Computed values

Within PBEsol on r2SCAN+rVV10 geometries, a freestanding (100)-oriented HfO2 thin film 6 cation layers thick, cut from the ferroelectric orthorhombic Pca2_1 phase (polar axis c, 1×2 cell, bare, doped with 1 Al for Hf and 1 interstitial H per 51 Å² cell, dopants in the outermost cation layer) (remark: the same calculation in r2SCAN+rVV10 missed its lab check; the doped film is only metastable; the doped film is only metastable with the dopants in the middle) is found to have an Al segregation energy with respect to the middle of the slab (negative values favor segregation) of -1.536 eV per Al.